formula  case  method  remark  O-Si bond distance [Å]  O(surface)-Hf(adsorbate) bond distance [Å]
α-cristobalite SiO2(101) surface with 4.9 single silanol groups per nm²  surface O atom (bonded to Si, and to Hf of the adsorbate; 0.3 Å below the adsorbate-free surface's top heavy atom) beside the adsorbed product of the step O-Hf(C5H5)(NMe2)2* + NH3 → O-Hf(NH2)(NMe2)2* + CpH (earlier: HfCp(NMe2)3 binds at O-H and loses NMe2 as HNMe2), 0.61 nm⁻² coverage  r2SCAN+rVV10  the product may have lower forms  1.59  1.98